Simulation summary

one-shot HSE06 on r2SCAN+rVV10 orbitals and geometries predicts that a Pca2_1 Hf0.5Zr0.5O2 (100) slab in vacuum (6 cation layers) ([001] polar axis, Hf and Zr on alternating atomic planes, HF adsorbed on both surfaces at 2 per 26 Å² each) (remark: not checked against measurements; sensitive to the arrangement of H) has a change in ionisation energy from the bare film (from the bulk band edge, mean of both faces) of -0.30 eV.
HSE06 on r2SCAN+rVV10 geometries predicts that an isolated slab with 6 metal-atom layers built from bulk P42/nmc HfO2 in the (110) orientation (indexing cell 3.6 Å × 3.6 Å × 5.2 Å, O-to-NH substitution density of 2 per 26 Å² per side) (remark: not checked against measurements; it may have no barrier to the lower form; the bare film was held to its symmetry; sensitive to the arrangement of H; only metastable) has a change in ionisation energy from the bare film (from the bulk band edge, mean of both faces) of -1.78 eV.
one-shot HSE06 on r2SCAN+rVV10 orbitals and geometries gives a Pca2_1 ZrO2 (111) slab in vacuum (5 cation layers) (polar axis along c, 1×2 cell, OH⁻ added to the positive face and H⁺ to the negative face, 3 of each per 92 Å² cell) (remark: not checked against measurements; sensitive to the arrangement of H) a change in ionisation energy from the bare film (from the bulk band edge, mean of both faces) of -1.22 eV.